Calculated properties

RPBE run on an O vacancy near the interface of HfO2/SiO2 on Si0.75Ge0.25(001) strained to Si, 2.6 Å into the amorphous SiO2 from interface 1, the upper (001) face of Si0.75Ge0.25 against SiO2, total charge 0, reaction: among the atoms of Si-Si + HF, a step that breaks F-H and forms Hf-O, O-Hf, Si-H and Si-F (remark: one path at one site in one model; not checked against measurements) finished: final-state energy relative to the isolated neutral site and gas-phase HF = -2.61 eV